Si: silicon with 1 N and 2 O added, and 2 Si removed, in charge state −1, structure 66dc7c by r2SCAN meta-GGA -> energy relative to the starting structure -0.54 eV
tetragonal Ta₄N₅ (I4/m, no. 87), compare: mixture by DFT-LDA -> theoretical Eg (LDA) 0.00 eV
trigonal MgHf₂ (P3̄m1, no. 164) by r²SCAN+rVV10 -> density 9.45 g/cm³, decomposition energy (negative if stable) 40 meV atom⁻¹, cohesion energy 5.02 eV per atom, electronic density of states at the Fermi level N(EF) 0.66 per eV per atom
Cd2OF2 (P-3m1), (0001) surface by r²SCAN+rVV10 -> ionization potential 7.57 eV